Compound & Symmetry & Theory & Small-sphere absorption in water over the 400–700 nm range [μm²/μm³] & Small-sphere absorption in water over the 700–1350 nm range [μm²/μm³] \\
\hline
ordered Ba$_{0.5}$Sr$_{0.5}$PtAs & P$\bar{3}$m1, No. 164 & r²SCAN+rVV10 & 29 & 4.7 \\
LaPdBi & P6$_3$/mmc, No. 194 & r²SCAN+rVV10 & 13 & 3.0 \\
HoRuB2 & Pnma & r²SCAN & 13 & 4.5 \\
Au8In2Sb & C2/m & r²SCAN & 15 & 3.1 \\
CaScMg$_6$ & P$\bar{6}$m2, No. 187 & r²SCAN & 20 & 4.3 \\
InSb2Se3 & P-3m1 & r²SCAN+rVV10 & 7.8 & 2.0 \\
BaAu$_4$In$_6$ & P$\bar{6}$m2, No. 187 & r²SCAN & 14 & 2.8 \\
Y3CoGe7 & Amm2 & r²SCAN & 13 & 4.2 \\
Ni2PdPt3 & P4/mmm & r²SCAN & 14 & 2.7 \\
GdNiSb$_2$ & P4/nmm, No. 129 & r²SCAN & 18 & 6.1 \\
Mn$_2$GaGe & I4mm, No. 107 & r²SCAN & 12 & 4.3 \\
SrCu2Ga3 & Cmcm & r²SCAN & 11 & 3.3 \\
La$_3$IrIn & P2$_1$/m, No. 11 & r²SCAN & 18 & 5.2 \\
Li$_2$Au & Pnma, No. 62 & r²SCAN & 31 & 3.8 \\
Fe4RhPd4 & I4/mmm & r²SCAN & 12 & 4.3 \\
Y$_3$NbAl$_8$ & R3m, No. 160 & r²SCAN & 11 & 3.5 \\
AgZnGa$_4$ & P2/c, No. 13 & r²SCAN & 5.6 & 1.7 \\
Hf$_2$Zn$_3$Ga$_3$ & Pmmm, No. 47 & r²SCAN & 9.2 & 6.7 \\
FrHg$_3$F$_9$ & P6/mmm, No. 191 & r²SCAN & 7.2 & 45 \\
Pd$_8$PtAs$_2$ & C2/m, No. 12 & r²SCAN & 17 & 4.4 \\
CaLaPd$_8$B$_2$ & P6/mmm, No. 191 & r²SCAN & 17 & 4.7 \\
Sc$_3$ZrPt$_2$ & Pmc2$_1$, No. 26 & r²SCAN & 17 & 6.1 \\
La$_2$Ir$_3$PtSi$_4$ & P$\bar{4}$m2, No. 115 & r²SCAN & 19 & 5.4 \\
Ag4Zn3Al & P4/mmm & r²SCAN & 14 & 3.3 \\
Ca$_4$AgAu$_3$ & Pmm2, No. 25 & r²SCAN & 37 & 6.8 \\
Zr$_4$AlSnC$_2$ & P$\bar{6}$m2, No. 187 & r²SCAN & 15 & 5.8 \\
Zr$_2$Ni$_2$Sn & P4/mbm, No. 127 & r²SCAN & 12 & 4.2 \\
VMoRhPt & Pmmm, No. 47 & r²SCAN & 7.9 & 3.1 \\
BaCu$_3$ & P6$_3$/mmc, No. 194 & r²SCAN & 24 & 6.5 \\
GdAg$_2$Si$_2$ & I4/mmm, No. 139 & r²SCAN & 16 & 7.1 \\
Ba$_2$AuIn$_2$ & C2/m, No. 12 & r²SCAN & 22 & 8.0 \\
Ag2Zn4Al3 & P3m1 & r²SCAN & 4.5 & 0.94 \\